DFT results

PBE0-D3(BJ)/SMD//B3LYP-D4 predicts that the aqueous cleavage of the Si-O bond of Si(OH)3-OAl(OH)3⁻ (a cluster model of a silicate of Al) by HF with H3O⁺ (3 further explicit waters, etchant at 1 mol/L, its parts already together, associative path) (remark: this method missed its lab check; includes the metal's uptake of water; the metal may hold too few waters; forms with a further bridge, which can be much lower, were left out) has a G(INT4, adduct) − G(separated reactants) at 25 °C of -15.8 kJ mol⁻¹, a ΔG of TS5 (Si–O cleavage) vs. separated reactants at 25 °C of -9.6 kJ mol⁻¹ and a ΔG of the product complex vs. separated reactants (25 °C) of -35.0 kJ mol⁻¹. PBE0-D3(BJ)/SMD//B3LYP-D4 predicts that the aqueous cleavage of the Si-N bond of Si(NH2)2(OH)-NHSiH3 (a cluster model of silicon nitride) by F⁻ with NH4⁺ (3 further explicit waters, etchant at 1 mol/L, its parts already together, associative path) (remark: this method missed its lab check) has a G(INT4, adduct) − G(separated reactants) at 25 °C of 18.7 kJ mol⁻¹, a ΔG of TS5 (Si–N cleavage) vs. separated reactants at 25 °C of 27.3 kJ mol⁻¹ and a ΔG of the product complex vs. separated reactants (25 °C) of -31.4 kJ mol⁻¹. PBE0-D3(BJ)/SMD//B3LYP-D4 predicts that the aqueous cleavage of the Ge-O bond of GeF3-OGe(OH)3 (a cluster model of GeO2) by HCl (3 further explicit waters, etchant at 1 mol/L, its parts already together, associative path) (remark: this method missed its lab check) has a G(INT4, adduct) − G(separated reactants) at 25 °C of -20.8 kJ mol⁻¹, a ΔG of TS5 (Ge–O cleavage) vs. separated reactants at 25 °C of -11.6 kJ mol⁻¹ and a ΔG of the product complex vs. separated reactants (25 °C) of -28.2 kJ mol⁻¹. LC-ωPBE-D3(BJ)/SMD//B3LYP-D4 gives the scission of the Si-N bond of Si(NH2)3-NHSi(OH)3 (a Si3N4 model cluster) by OH⁻ in aqueous solution (3 further explicit waters, etchant at 1 mol/L, associative path) (remark: this method missed its lab check) a G(INT4, adduct) − G(separated reactants) at 25 °C of 4.7 kJ mol⁻¹, a ΔG of TS5 (Si–N cleavage) vs. separated reactants at 25 °C of 11.5 kJ mol⁻¹ and a ΔG of the product complex vs. separated reactants (25 °C) of -54.7 kJ mol⁻¹. LC-ωPBE-D3(BJ)/SMD//B3LYP-D4 gives the scission of the Si-N bond of SiF3-NH2 (a Si3N4 model cluster) by OH⁻ in aqueous solution (3 further explicit waters, etchant at 1 mol/L, associative path) (remark: this method missed its lab check) a G(INT4, adduct) − G(separated reactants) at 25 °C of -66.2 kJ mol⁻¹, a ΔG of TS5 (Si–N cleavage) vs. separated reactants at 25 °C of -42.7 kJ mol⁻¹ and a ΔG of the product complex vs. separated reactants (25 °C) of -101.7 kJ mol⁻¹. LC-ωPBE-D3(BJ)/SMD//B3LYP-D4 gives the Ge-O bond-breaking step in wet etching of GeO2 (modeled by the Ge(OH)F2-OGe(OH)3 cluster) by liquid water (3 further explicit waters, in pure water, associative path) (remark: this method missed its lab check) a G(INT4, adduct) − G(separated reactants) at 25 °C of 10.6 kJ mol⁻¹, a ΔG of TS5 (Ge–O cleavage) vs. separated reactants at 25 °C of 11.2 kJ mol⁻¹ and a ΔG of the product complex vs. separated reactants (25 °C) of -3.7 kJ mol⁻¹. ωB97M-V/SMD//B3LYP-D4 gives the water-induced splitting of the Si–N linkage of Si(NH2)2(OH)-NHSiH3 (a molecular model of silicon nitride) in aqueous media (3 further explicit waters, in pure water, associative path) (remark: this method missed its lab check) a G(INT4, adduct) − G(separated reactants) at 25 °C of 14.2 kJ mol⁻¹, a ΔG of TS5 (Si–N cleavage) vs. separated reactants at 25 °C of 19.5 kJ mol⁻¹ and a ΔG of the product complex vs. separated reactants (25 °C) of -37.5 kJ mol⁻¹. ωB97M-V/SMD//B3LYP-D4 predicts that the aqueous cleavage of the Si-N bond of Si(NH2)F2-NH2 (a cluster model of silicon nitride) by H3PO4 (3 further explicit waters, etchant at 1 mol/L, associative path) (remark: this method missed its lab check) has a G(INT4, adduct) − G(separated reactants) at 25 °C of -53.5 kJ mol⁻¹, a ΔG(TS4) vs. separated reactants (Si-O formation, 25 °C) of -35.9 kJ mol⁻¹, a relative free energy ΔG of the adduct IM5 at 25 °C (separated reactants taken as zero) of -76.9 kJ mol⁻¹, a Gibbs energy at 25 °C of the sixth reaction intermediate (adduct) minus that of the separated reactants of -93.2 kJ mol⁻¹, a ΔG(isolated reactants → TS6) at 25 °C with the Si-N bond breaking in TS6 of -38.6 kJ mol⁻¹ and a ΔG of the product complex vs. separated reactants (25 °C) of -101.3 kJ mol⁻¹. ωB97M-V/C-PCM//B3LYP-D4 predicts that the H3O⁺-assisted cleavage of the Si–N bond of Si(NH2)3-N(SiH3)2 (a Si3N4 model cluster) by HF in water (3 further explicit waters, etchant at 1 mol/L, its parts already together, associative path) (remark: this method missed its lab check) has a G(INT4, adduct) − G(separated reactants) at 25 °C of -169.4 kJ mol⁻¹, a Gibbs energy at 25 °C of transition state 5 (2 hydrogen transfers) with respect to the infinitely separated reactants of -76.6 kJ mol⁻¹, a relative free energy ΔG of the adduct IM5 at 25 °C (separated reactants taken as zero) of -99.5 kJ mol⁻¹, a ΔG(isolated reactants → TS6) at 25 °C with the Si-N bond breaking in TS6 of -96.4 kJ mol⁻¹ and a ΔG of the product complex vs. separated reactants (25 °C) of -198.2 kJ mol⁻¹. ωB97M-V/SMD//B3LYP-D4 predicts that the H2SO4-induced splitting of the Si–N bond in a water-solvated silicon nitride cluster (SiF3-N(SiH3)2) (3 further explicit waters, etchant at 1 mol/L, its parts already together, associative path) (remark: this method missed its lab check) has a G(INT4, adduct) − G(separated reactants) at 25 °C of 20.6 kJ mol⁻¹, a ΔG of TS5 (Si–N cleavage) vs. separated reactants at 25 °C of 31.6 kJ mol⁻¹ and a ΔG of the product complex vs. separated reactants (25 °C) of -6.5 kJ mol⁻¹. PBE0-D3(BJ)/SMD//B3LYP-D4 predicts that the aqueous cleavage of the Si-O bond of SiF2-O in the ring SiF2O(SiH2O)3 (a cluster model of SiO2) by HF (3 further explicit waters, etchant at 1 mol/L, associative path) (remark: this method missed its lab check) has a G(INT4, adduct) − G(separated reactants) at 25 °C of 40.5 kJ mol⁻¹, a Gibbs free energy of the fourth transition state (Si-O bond cleavage) relative to the separated reactants at 25 °C of 47.1 kJ mol⁻¹ and a ΔG of the product complex vs. separated reactants (25 °C) of 29.4 kJ mol⁻¹. LC-ωPBE-D3(BJ)/SMD//B3LYP-D4 gives ethylenediamine-assisted hydrolysis of the Si–N bond in the silicon nitride cluster model SiF3-N(SiH3)2 in aqueous solution (3 further explicit waters, etchant at 1 mol/L, associative path) (remark: this method missed its lab check) a G(INT4, adduct) − G(separated reactants) at 25 °C of -39.4 kJ mol⁻¹, a ΔG of TS5 (Si–N cleavage) vs. separated reactants at 25 °C of -33.6 kJ mol⁻¹ and a ΔG of the product complex vs. separated reactants (25 °C) of -83.5 kJ mol⁻¹. r²SCAN-D4/SMD//B3LYP-D4 predicts that the water-induced splitting of the Si–N linkage of Si(NH2)2F-NHSiH3 (a molecular model of silicon nitride) in aqueous media (2 further explicit waters, in pure water, associative path) (remark: this method missed its lab check) has a G(INT4, adduct) − G(separated reactants) at 25 °C of -0.2 kJ mol⁻¹, a ΔG of TS5 (Si–N cleavage) vs. separated reactants at 25 °C of 19.4 kJ mol⁻¹ and a ΔG of the product complex vs. separated reactants (25 °C) of -73.1 kJ mol⁻¹. LC-ωPBE-D3(BJ)/SMD//B3LYP-D4 gives the aqueous cleavage of the Si-N bond of Si(NH2)F2-N(SiH3)2 (a cluster model of silicon nitride) by water (helped by H3PO4) (3 further explicit waters, etchant at 1 mol/L, associative path) (remark: this method missed its lab check) a G(INT4, adduct) − G(separated reactants) at 25 °C of -24.8 kJ mol⁻¹, a free energy of the fifth transition state (hydrogen transfer) with respect to the isolated reactants at 25 °C of 11.0 kJ mol⁻¹, a relative free energy ΔG of the adduct IM5 at 25 °C (separated reactants taken as zero) of -14.9 kJ mol⁻¹, a ΔG(isolated reactants → TS6) at 25 °C with the Si-N bond breaking in TS6 of 20.5 kJ mol⁻¹ and a ΔG of the product complex vs. separated reactants (25 °C) of -51.4 kJ mol⁻¹. r²SCAN-D4/SMD//B3LYP-D4 gives Si-N bond breaking by H2O (H3PO4-assisted, aqueous, Si3N4 cluster model SiF3-NHSiH3) (3 further explicit waters, etchant at 1 mol/L, associative path) (remark: this method missed its lab check) a G(INT4, adduct) − G(separated reactants) at 25 °C of -38.3 kJ mol⁻¹, a ΔG of TS5 (Si–O cleavage) vs. separated reactants at 25 °C of 2.2 kJ mol⁻¹, a relative free energy ΔG of the adduct IM5 at 25 °C (separated reactants taken as zero) of -14.2 kJ mol⁻¹ and a ΔG of the product complex vs. separated reactants (25 °C) of -28.1 kJ mol⁻¹.